First-principles data

| Crystal | Symmetry | Case | Theory | Work function [eV] |
|---|---|---|---|---|
| La3Pd2Sn4 | #12 | (010)-oriented surface, 7.0 Å film | r2SCAN+SOC | 3.68 |